PET-OMAD-S (machine-learned potential) gives HfSnGeSi3N8 [Pm] a Voigt–Reuss–Hill shear modulus of 48.03 GPa, a VRH-averaged elastic modulus E of 130.5 GPa, a highest zone-center phonon frequency of the computed cell of 1010 cm⁻¹, a Hill-averaged Poisson ratio of 0.358, a vL (polycrystal) of 6.398 km/s and a polycrystalline transverse sound velocity of 3.006 km/s.
MACE-MPA-0 (machine-learned potential) gives Na3Ta2NbO9 [P-3m1] a Voigt–Reuss–Hill shear modulus of 100.9 GPa, a VRH-averaged elastic modulus E of 256.0 GPa and a highest zone-center phonon frequency of the computed cell of 926.0 cm⁻¹.
MACE-MPA-0 (machine-learned potential) gives Al2B4P5N [C222, no. 21] a Voigt–Reuss–Hill shear modulus of 60.03 GPa, a VRH-averaged elastic modulus E of 154.2 GPa, a highest zone-center phonon frequency of the computed cell of 552.2 cm⁻¹, a mixing enthalpy with respect to I-4m2 AlB2N3 and I-4m2 AlB2P3 of 202.2 meV per atom, a Hill-averaged Poisson ratio of 0.285 and a theoretical Vickers hardness (Hv, empirical model) of 9.064 GPa.
PET-OMat-S (machine-learned potential) predicts that NaScHgCd [P4mm, no. 99] has a Voigt–Reuss–Hill shear modulus of 13.25 GPa, a VRH-averaged elastic modulus E of 34.51 GPa, an elastic constant C11 of 40.79 GPa, an elastic constant C12 of 28.49 GPa, an elastic constant C13 of 25.28 GPa and an elastic constant C33 of 29.75 GPa.